Crystal & Symmetry & System & Method & Remark & Result \\
\hline
Zr-Pd-Sn compound ZrPdSn & Pnma & (001) slab, 11.8 Å film & vdW-DF2 & - & density of states N(E) averaged over approximately E$_F$ ± 0.2 eV 0.798 states/eV per atom \\
CaBiO$_2$I & I4mm & (100) slab, 4.0 Å film & hybrid DFT (HSE06) & - & calculated band gap 3.42 eV \\
MgCu$_2$SiTe$_4$ & I$\bar{4}$2m & Ge dopant on a Si site, 1 in 4 & DFT (r2SCAN) & - & substitutional energy 0.05 eV \\
GaAl$_4$P$_2$As$_3$ & I$\bar{4}$m2 & (100) slab, 7.9 Å film & GAM & doubtful: it includes the strain energy of another functional's geometry & surface energy σ 0.67 J/m2 \\
InSbS4 & P2/m & - & r²SCAN-L & doubtful: it includes the strain energy of another functional's geometry & E$_f$ -0.39 eV per atom \\
orthorhombic perovskite BaTiO$_3$ & - & As dopant on a Ti site, 1 in 6 & MS1 & - & maximum atom-resolved spin moment 0.261 μB \\
Eu-Ga-Al compound EuGa$_2$Al$_2$ & I4/mmm & - & hybrid DFT (HSE06) & - & density of states N(E) averaged over approximately E$_F$ ± 0.2 eV 0.264 states/eV per atom; spin polarization near the Fermi level 15.80 %; maximum atom-resolved spin moment 6.971 μB \\
body-centered cubic V & - & substitutional Pd impurity, 1 in 32 & TM & - & density of states N(E) averaged over approximately E$_F$ ± 0.4 eV 1.501 states/eV per atom \\